HSE06 predicts that a (100) slab of TiTaMo4 in No. 65 (8.9 Å film) has a WF of 4.6 eV.
TASK gives a slab model of the (001) surface of Au2Cu3Al2 (about 13 Å thick (on the ordered crystal's own axes)) a WF of 4.1 eV.
r²SCAN predicts that a slab model of the (110) surface of PdSn (about 10 Å thick, with Ge for the outermost Sn) has a WF of 4.4 eV.
r²SCAN gives a (100) slab of Ca2Ni2Zn in No. 71 (8.2 Å film) a WF of 3.1 eV.
HSE06 predicts that a slab model of the (100) surface of YCu2Si2 (about 8 Å thick, with Ag for the outermost Cu) has a WF of 4.4 eV.
AM05 gives a (10-10) slab of Y3Ni2AuIn3 in No. 189 (19.5 Å film) a WF of 2.9 eV.
PBEsol predicts that a (110) slab of PtAg2Cu3 in No. 47 (6.6 Å film) has a WF of 4.9 eV.
r2SCAN+rVV10 predicts that a (010) slab of BaAg5Zn2 in No. 71 (11.4 Å film) has a WF of 3.6 eV.
r²SCAN predicts that a (10-10) slab of Mg3Y3Zn2Al in No. 189 (13.1 Å film) has a WF of 3.2 eV.
r²SCAN gives a (100) slab of Sr2Pd in No. 140 (3.7 Å film) a WF of 2.4 eV.
PBEsol predicts that a (100) slab of SrRuFeGe2 in No. 119 (8.2 Å film) has a WF of 4.0 eV.
r²SCAN gives a (10-10) slab of Hf3C2N in No. 164 (11.2 Å film) a WF of 4.4 eV.
MS0 gives a (100) slab of PdAu4Ag4 in No. 139 (8.6 Å film) a WF of 4.7 eV.
r²SCAN gives the (110) surface of Ti3CrRu4 in P4/mmm (10.7 Å film) a WF of 4.6 eV.
PBEsol gives a slab model of the (100) surface of Ti3Ru4Al (about 9 Å thick ({110} on the underlying cubic axes)) a WF of 4.7 eV.
PBEsol gives the (010) surface of BaGaSnSb3 in P21/m (9.0 Å film) a WF of 4.0 eV.